the reaction CH3CH2CH2* → CH3CHCH2* + H* on Hf/N-terminated HfN(100) / optB88-vdW//rev-vdW-DF2 (remark: the same calculation in rev-vdW-DF2 missed its lab check) / reaction barrier measured from the adsorbed reactant 0.98 eV
a-InGaZnO (In:Ga:Zn = 2:3:1), O atom (bonded to 3 In and 1 Ga; to 2 In and 1 Ga without the defect; 2.97 Å from the defect) at an O vacancy holding two H (charge 0; as two H on metals; the missing O was bonded to 2 In and 1 Ga; nearest metals Ga at 1.8 Å, In at 2.1 Å, In at 2.5 Å, Ga at 3.0 Å and Zn at 3.0 Å) / LAK on r²SCAN geometries (remark: such values missed their lab check; a learned potential made the glass) / ¹⁷O quadrupolar coupling constant C_Q -1.88 MHz
rock-salt magnesium oxide, B_Mg-V_Mg pair, Cs-symmetric defect, net charge -1 / RPBE at r²SCAN's lattice / mean separation of the defect's boron atom from 2 neighbouring oxygen atoms 1.394 Å
missing O atom near the interface of amorphous La2O3 with amorphous SiO2, depth in a-La2O3 = 6.1 Å, relative to interface 1 / TASK (remark: one site in one model; a nearby site is lower; a lower state of another sort isn't counted; includes a wider rearrangement of the stack; a lower structure may be missing; the same calculation in HSE06 missed its lab check) / thermodynamic transition level ε(+2/+1) relative to the valence band maximum of amorphous La2O3 2.93 eV
clean anatase TiO2(101) surface, ordered monolayer of the carboxylic acid C7HF5O2 (R-COOH → RCOO* + H*, R = pentafluorophenyl, H* on a surface anion), coverage 2.58 molecules nm⁻², 1 per surface cell / r²SCAN+rVV10 on rev-vdW-DF2 geometries (remark: not checked against measurements) / SAM formation energy per molecule vs the unfunctionalized surface and gas-phase precursor (negative if exothermic) -2.00 eV
otherwise bare InN(10-10), reaction SiH4(g) + NH2* → NH(SiH3)* + H2(g) (exchange with a surface group; the molecule's Si atom gives one of its own H atoms to the leaving group, and takes the surface's) at a surface In atom, neighbouring N atom carrying H, lateral cell area 1.61 nm² / RPBE//r²SCAN+rVV10 (remark: not checked against measurements; the surface rearranged as it relaxed) / reaction energy with both reactants and products at infinite separation -0.01 eV
intermediate in the aqueous cleavage of the Ge-O bond of GeH2(GeH3)-OH (a cluster model of germanium) by water, 3 further explicit waters, in pure water, associative path; at this point: adduct / ωB97M-V/SMD//B3LYP-D4 / Ge(central)–O(leaving) Wiberg index 0.34 / IAO net charge q(Ge) of the central atom 0.64 e / IAO-derived partial atomic charge on the O being displaced -0.72 e
protonolysis reaction MoOCl2I2(g) + HI(g) → MoOClI3(g) + HCl(g) / ωB97X-D3(BJ) / r_Mo–I (new bond in product 1) 2.73 Å / Mo-I Mayer BO (bond formed, product 1) 1.04 / q_Hirshfeld(Mo) in product 1 0.60 e / new H–Cl bond length in the second product 1.28 Å / Mayer bond order of the new H-Cl bond in the second product 0.99